Computed values

- AuCu2Zn in Pmm2, Ga substituting for Zn, 1 in 8: r2SCAN density of states within about 0.4 eV of the Fermi level 0.280 states/eV per atom
- Mg9AlPd4Cu2 in Cm, monoclinic, pair in the middle configuration: HISS density of states within about 0.4 eV of the Fermi level 0.274 states/eV per atom
- Sr2Pd4PAs3 in P-4m2, tetragonal, neutral Pd-on-As antisite defect (Pd_As) (4-fold site), 40-atom simulation cell: PBEsol density of states within about 0.4 eV of the Fermi level 0.529 states/eV per atom
- A15 tungsten, La substitutional (La_W) (12-fold site), 3.12% La doping: HSE06 density of states within about 0.4 eV of the Fermi level 0.432 states/eV per atom
- Zr4In2N in I4_1/amd, tetragonal, substitutional Hf impurity at the Zr site (Hf_Zr) (14-fold site), 1 out of 16: HSE06 density of states within about 0.4 eV of the Fermi level 0.446 states/eV per atom
- isoferroplatinum (FePt3), substitutional Hf impurity at the Pt site (Hf_Pt), 1 out of 24: PBEsol (remark: not the ground state) density of states within about 0.4 eV of the Fermi level 1.017 states/eV per atom, spin polarisation near the Fermi level -43.56 %, largest spin moment on one atom 3.231 μB
- Mg3Pd4Sb in R-3m, neutral Mg vacancy (8-fold site), 32-atom cell: r2SCAN density of states within about 0.4 eV of the Fermi level 0.317 states/eV per atom
- Zr3AlN in Cmcm, orthorhombic, substitutional Pb impurity at the Zr site (Pb_Zr) (14-fold site), 8.33% Pb doping: r2SCAN density of states within about 0.4 eV of the Fermi level 0.528 states/eV per atom